Relaxed structures from a DFT study of the gas-phase insertion Pt(CH3)2(cod) + SiHCl → Pt(SiHClCH3)(CH3)(cod); cod: 1,5-cyclooctadiene

They can include metastable forms and fragments. Learned potentials proposed many of the starting structures.

A free molecule (10 C, 1 Cl, 19 H, 1 Pt and 1 Si atoms, singlet), relaxed in ωB97X-D3(BJ):
32
pbc="F F F"
Pt -0.176 0.135 -0.656
C -0.329 -0.59 -2.592
H -0.079 -1.665 -2.606
H -1.288 -0.473 -3.122
H 0.426 -0.062 -3.202
C -3.597 0.315 -1.329
H -4.46 0.938 -1.608
H -3.513 -0.517 -2.045
H -3.787 -0.11 -0.331
Si -2.021 1.325 -1.308
H -1.871 2.026 -2.611
Cl -2.446 2.906 0.026
C 2.033 -0.656 -0.452
H 2.279 -0.822 -1.506
C 1.259 -1.6 0.166
H 0.909 -2.437 -0.447
C 1.023 -1.714 1.659
H 0.933 -2.781 1.913
H 1.907 -1.351 2.2
C -0.248 -0.989 2.143
H -1.124 -1.619 1.92
H -0.221 -0.883 3.242
C -0.497 0.36 1.506
H -1.522 0.732 1.613
C 0.463 1.292 1.125
H 0.096 2.303 0.926
C 1.961 1.165 1.366
H 2.141 0.625 2.307
H 2.37 2.174 1.523
C 2.735 0.511 0.205
H 2.908 1.266 -0.577
H 3.737 0.196 0.55

The reactants' complex (10 C, 1 Cl, 19 H, 1 Pt and 1 Si atoms, singlet), relaxed in ωB97X-D3(BJ):
32
pbc="F F F"
Pt -0.156 0.369 -0.74
C 0.998 0.688 -2.427
H 2.066 0.514 -2.235
H 0.892 1.677 -2.897
H 0.625 -0.056 -3.152
C -1.714 1.142 -1.851
H -1.953 0.412 -2.642
H -2.614 1.292 -1.233
H -1.472 2.095 -2.346
C -1.59 -0.828 0.57
H -2.477 -0.874 -0.069
C -1.337 0.359 1.228
H -2.039 1.184 1.079
C -0.351 0.538 2.361
H -0.816 0.185 3.299
H -0.182 1.618 2.471
C 1.012 -0.16 2.163
H 0.992 -1.173 2.591
H 1.765 0.395 2.742
C 1.499 -0.245 0.725
H 2.339 0.404 0.463
C 1.221 -1.286 -0.145
H 1.885 -1.405 -1.006
C 0.325 -2.477 0.132
H 0.909 -3.264 0.642
H 0.03 -2.897 -0.842
C -0.945 -2.155 0.94
H -0.731 -2.164 2.018
H -1.68 -2.956 0.773
Si 0.56 2.687 -0.413
H 0.262 3.486 -1.667
Cl 2.677 2.894 -0.534
